ordered Sc0.25Al0.75N in #160, (0001) in-plane biaxial strain of -0.75% by r²SCAN → lowest ω_opt(Γ) (< 0 if imaginary) 92.20 1/cm, average ε_∞ 4.917, n_∞ (orientational average) 2.217, Δn (n_e − n_o) -0.052
Hg3STe2 in #44, using the Cd3STe2 cell parameters by r²SCAN → lowest ω_opt(Γ) (< 0 if imaginary) 15.94 1/cm